Computed values

C18H10Cl2N2O (space group P-1) by r2SCAN+rVV10 => average partial charge on carbon by Bader partitioning 0.18 e, average partial charge on hydrogen by Bader partitioning 0.09 e, average partial charge on oxygen by Bader partitioning -1.18 e, average partial charge on nitrogen by Bader partitioning -1.25 e, average partial charge on chlorine by Bader partitioning -0.21 e
AuPt2Si4 (space group R-3m) by DFT-r2SCAN => average partial charge on platinum by Bader partitioning -1.84 e, average partial charge on gold by Bader partitioning -0.47 e, average partial charge on silicon by Bader partitioning 1.04 e
Pt2Mg (space group I4_1/amd) by DFT-r2SCAN => average partial charge on magnesium by Bader partitioning 1.64 e, average partial charge on platinum by Bader partitioning -0.82 e
Ge2OF4 (space group Cc) by r2SCAN+rVV10 => average partial charge on germanium by Bader partitioning 2.08 e, average partial charge on oxygen by Bader partitioning -1.24 e, average partial charge on fluorine by Bader partitioning -0.73 e